At the r2SCAN level, Lu6Cr3Th11O40 (P-42m, No. 111) shows a compression modulus of 175 GPa. At the r2SCAN level, NaCa2C6S2 (P21/m) shows a r2SCAN resistivity of a square wire of width 8 nm at 300 K, including any spin-orbit correction of 18.4 micro-ohm cm, an electron transport relaxation time τ_tr at 300 K (Drude model, r2SCAN, incl. any SOC correction) of 46.1 fs, a phonon-limited electrical resistivity at 77 K from the Ziman formula of 0.57 micro-ohm cm, an ω_p (r2SCAN + SOC correction, if any) of 3.45 eV, a r2SCAN phonon-limited temperature coefficient of resistivity α at 300 K with any correction for spin-orbit coupling of 0.731 % per K and a r2SCAN electrical resistivity anisotropy ratio (max/min, including any SOC correction) of 133.94. According to r2SCAN+rVV10, In4Ge(PF6)4Cl2 (C2, No. 5) has a density of 3.34 g/cm3, an energy relative to competing phases of 70 meV per atom and an E_coh per atom of 3.99 eV per atom. According to r2SCAN, palladium(IV) oxide (P-3m1, No. 164) has a formation energy of -0.43 eV per atom. At the r2SCAN level, Nb15Si4N21 (P-6m2, No. 187) shows an energy relative to competing phases of 39 meV per atom. According to r2SCAN, ordered Cu2SiSe0.5S2.5 (Cm, No. 8) has a rigidity modulus of 38 GPa and an elastic modulus of 99 GPa. At the Boltzmann equation in r2SCAN+U+rVV10, with V's mass set to 20 level, MnV3Cl8 (P-3m1, No. 164) (temperature: 300, mass of: V, mass: 20.0) (remark: without scattering by spins) shows a lattice thermal conductivity along the b axis at 300 K (BTE, r2SCAN+U) with the atomic mass of one element modified of 15.57 W/m·K and a c-axis lattice thermal conductivity at 300 K from the Boltzmann transport equation in r2SCAN+U with the atomic mass of one element modified of 0.62 W/m·K. At the r2SCAN level, Ca3Al2Ge3O12 (I41/acd, No. 142) shows a density of 4.37 g/cm3, an energy relative to competing phases of 50 meV per atom and an E_coh per atom of 5.69 eV per atom. Experimentally, Ca3Al2Ge3O12 (garnet, Ia-3d) has a density of 4.37 g/cm³ (powder, buoyancy in n-octane). At the PBEsol level, CsYZnS3 (Cmcm, No. 63) shows a rigidity modulus of 19 GPa and an elastic modulus of 47 GPa. At the LDA level, ErMg2Hg3 (10-10) (P-3m1, No. 164) shows a WF of 4.08 eV. According to Boltzmann equation in r2SCAN, CaMg3O4 (Pm-3m, No. 221) (temperature: 300) has an avg. lattice thermal conductivity (LTC) at 300 K with the r2SCAN meta-GGA of 13.1 W/m·K, a lattice contribution to the thermal conductivity along the least conducting axis at 300 K, calculated by solving the BTE with the r²SCAN functional of 13.06 W/m·K, a ratio of maximum to minimum directional lattice thermal conductivity at 300 K from the Boltzmann transport equation with the r2SCAN functional of 1.00, an average relative linewidth ⟨Γ/ω⟩ at 300 K from the r2SCAN phonon Boltzmann equation of 3.80 % and a r2SCAN BTE coherent share of κ_lat at 300 K of 5.00 %. According to r2SCAN+rVV10, NaLi3CuAgSb2 (112) (Pmm2, No. 25) has a surface energy per unit area of 0.63 J/m².